Computed values

Compound	Space group	Method	Result
La3Rh2Zn9	Immm	r2SCAN	absorptive part of the interband relative permittivity at 0.5 eV 111; absorptive part of the interband relative permittivity at 0.75 eV 70; absorptive part of the interband relative permittivity at 1 eV 46; absorptive part of the interband relative permittivity at 1.25 eV 33; absorptive part of the interband relative permittivity at 1.5 eV 25; absorptive part of the interband relative permittivity at 2 eV 15
Cu1 Y3	#71	r2SCAN	width of the photon-energy range with hyperbolic dispersion 0.00 eV; average imaginary part of the interband relative permittivity (800–2500 nm) 32
BaIrZn2	Cmcm	r2SCAN	Bader partial charge averaged over Ba sites 1.20 e; Bader partial charge averaged over Ir sites -1.36 e; Bader partial charge averaged over Zn sites 0.08 e
Ag1 Bi2 O6 Ta1	#14	r2SCAN	d_NN(Ta–O) 1.95 Å; d_NN(Bi–O) 2.08 Å; d_NN(Ag–O) 2.21 Å
Rh3 Ta1	#166	r2SCAN	absorptive part of the interband relative permittivity at 3 eV 42; absorptive part of the interband relative permittivity at 5 eV 11
B4 Co2 Rh2 Y1	#105	r2SCAN	mean Y Bader volume 13.0 Å3; mean Co Bader volume 10.8 Å3; mean Rh Bader volume 14.6 Å3; mean B Bader volume 8.3 Å3
Ba1 F12 Sb2	#2	r2SCAN+rVV10 shifted to the HSE06 gap	direct absorption edge (α = 1 μm⁻¹) 7.51 eV; theoretical offset of the absorption onset above the band gap 0.13 eV; direct absorption edge (α = 10 μm⁻¹) 7.95 eV; α_dir(589 nm) 0.00 per μm; photovoltaic efficiency limit of a 0.5 μm film from direct optical transitions 0.0 %
Fe4 Ge1 Ni2 Si1	#115	r2SCAN	reflectance dip wavelength 720 nm; reflectivity at the dip 50 %